Simulation summary

Calculations on an O atom (in C5H2F6O2; bonded to C, and to Si of the surface; accepting an H bond from O) of reacted hexafluoroacetylacetone (enol) (inserted into a surface Si-Si bond) on Si(100)-(2×1) with the dangling bond of every dimer atom saturated by one F (adsorbed at a surface density of 0.85 × 10¹⁴ per cm²) with r2SCAN on r2SCAN+rVV10 geometries (remark: other products may be lower) yield a ground-state q_Bader(O) of -1.40 e, a QTAIM charge of O in the presence of the core hole, including the hole's charge of -0.82 e and a gain in QTAIM electron population of the adsorbate due to the core hole (exaggerates the charge transfer) of 0.27.

Calculations on an O atom (in O3Ru; bonded to Ru, and to Si of the surface) of reacted RuO4 (split into ORu (on Ge and Si), 2 × O (on Ge and Si) and O (on Si)) on buckled-dimer Si0.5Ge0.5(100)p(2×2) surface without adsorbates (adsorbed at a surface density of 0.82 × 10¹⁴ per cm²) with r2SCAN on r2SCAN+rVV10 geometries (remark: one random arrangement of the alloy; other products may be lower) yield a ground-state q_Bader(O) of -1.31 e, a QTAIM charge of O in the presence of the core hole, including the hole's charge of -0.82 e and a gain in QTAIM electron population of the adsorbate due to the core hole (exaggerates the charge transfer) of 0.58.

With r²SCAN, we obtain for an extra O atom in amorphous Ni50Zr50 (in one cell, at the highest saddle of the easiest endless path, with nearby atoms Ni 1.99, Zr 2.08, Zr 2.21, Zr 2.46, Zr 2.50 Å away) (remark: a learned potential made the glass) a q_Bader(O) of -1.35 e, an approximate partial atomic volume of oxygen of 4.7 Å³ and a displacement of the most displaced host atom (Ni) of 0.49 Å.

With r²SCAN, we obtain for a Re(Mg) center in MgO (defect charge of -1) a mean QTAIM charge q(O) of 6 atoms 2.3 Å from the centre of the defect of -1.60 e, a mean QTAIM charge q(Mg) of 9 atoms 2.9 Å from the centre of the defect of 1.67 e, a mean QTAIM charge q(Mg) of 6 atoms 4.2 Å from the centre of the defect of 1.66 e and a mean QTAIM charge q(O) of 2 atoms 4.7 Å from the centre of the defect of -1.67 e.